According to HSE06 hybrid DFT, Al6 As2 N3 P1 (space group P31m) has a calculated band gap of 0.00 eV. According to vdW-DF-cx, Mg1 Pd1 Zn2 (space group P4/mmm) (remark: without LO-TO splitting) has a top optical phonon of 314 cm-1.